DFT results

Calculations on chalcopyrite cadmium tin diarsenide in I-42d (-1.5% (001) biaxial strain) with mBEEF yield an energy relative to the unstrained cell of 3.248 meV/atom and a mean in-plane stress, positive in tension of -1.090 GPa.